* FeVP (No. 62): DFT-r2SCAN Δa/a_0 in percent at a ΔV/V_0 of 1% 0.29, relative change in lattice constant b (%) for a volume expansion of 1% 0.46, percent c-axis strain at 1% volumetric strain 0.25
* monoclinic As₂Se₃: r2SCAN+rVV10 Δa/a_0 in percent at a ΔV/V_0 of 1% 0.55, relative change in lattice constant b (%) for a volume expansion of 1% 0.46, percent c-axis strain at 1% volumetric strain 0.05
* Bi2Te3-type In₂Te₃ (No. 166): r2SCAN+rVV10 Δa/a_0 in percent at a ΔV/V_0 of 1% 0.16, percent c-axis strain at 1% volumetric strain 0.68
* Ru₄Si₃ (No. 62): DFT-r2SCAN Δa/a_0 in percent at a ΔV/V_0 of 1% 0.46, relative change in lattice constant b (%) for a volume expansion of 1% 0.08, percent c-axis strain at 1% volumetric strain 0.46